Computed values

Calculations on ε-silver vanadium oxide with Boltzmann equation in r2SCAN yield a fraction of the phonon thermal conductivity carried by interband tunneling at 300 K (r2SCAN BTE) of 32.84 %, a r2SCAN anisotropy ratio (max/min) of the lattice thermal conductivity κ$_{L}$ at 300 K of 2.93, a minimum over directions of the r2SCAN lattice thermal conductivity (LTC) at 300 K of 1.07 W/(m K), a mean relative phonon linewidth at 300 K (r2SCAN) of 6.2 % and an average lattice thermal conductivity at 300 K from the Boltzmann transport equation with r2SCAN of 1.88 W/(m K).